formula  space group  case  theory  remark  result
Au1 Pd3  I4/mmm, #139  -0.75% biaxial strain parallel to (100)  PET-OMat-S (machine-learned potential)  without LO-TO splitting  maximum zone-center phonon frequency (no LO-TO splitting) 195 cm-1
Zn3Sc2Os  P4/mmm  -  vdW-DF3-opt1  -  calculated band gap 0.0 eV
Pt1 S6 Sn1 Zr1  P3m1, #156  -  DD-RSH-CAM  -  calculated smallest direct gap 2.050 eV
Ta3Mo3Al2C4  P-3m1  -  PET-OMat-S (machine-learned potential)  -  ΔEf -0.4 eV per atom
Al1 Ga3 In3 P7  R3m, #160  -  DFT (PBEsol)  -  ΔEf -0.3 eV per atom
P1 Si1 Tl1  R3m, #160  -  DFT (r2SCAN)  -  Voigt–Reuss–Hill shear modulus 37.58 GPa; modulus of elasticity (Hill average) 94.39 GPa; C11 114.3 GPa; C12 40.01 GPa; C13 31.08 GPa; C33 148.9 GPa
Al1 Hg1 In1 Te4  I-4, #82  -  hybrid DFT (HSE06)  -  calculated band gap 1.5 eV
Pt6SiGe3  C2/m  -  PET-OMat-S (machine-learned potential)  -  compression modulus 172 GPa
In1 La1 Te1  P4/nmm, #129  -  PET-OMat-S (machine-learned potential)  without LO-TO splitting  maximum zone-center phonon frequency (no LO-TO splitting) 145 cm-1
Sc1 Si2  I4_1/amd, #141  -  WC  -  density of states N(E) averaged over approximately EF ± 0.2 eV 0.396 states/eV per atom
In2Ga3As2Sb3  R3m  -1% biaxial strain in the (10-10) plane  DFT (r2SCAN)  without LO-TO splitting  maximum zone-center phonon frequency (no LO-TO splitting) 255 cm-1
Al3 Mo2 Pt2 Ti1  P4mm, #99  -  DFT (PBEsol)  -  ΔEf -0.5 eV per atom